Formula & Space group & Theory & Result \\
\hline
Mg$_{3}$B$_{2}$N$_{4}$ & P4$_{2}$/n, #86 & DFT-r2SCAN & formation energy -1.02 eV per atom \\
Sr$_{2}$MgMn$_{2}$P$_{2}$O$_{2}$ & I4/mmm, #139 & DFT-r2SCAN & D$_{calc}$ 4.43 g/cm³; E$_{compound}$ − E$_{competing}$ phases -5 meV atom⁻¹; cohesive energy 4.57 eV per atom \\
GeSeS & I4$_{1}$/acd, #142 & r²SCAN+rVV10 & magnetization M 0.00 μ_B/atom \\
NbNi3Se5 & P21/m & r²SCAN+rVV10 & calculated energy gap 0.00 eV \\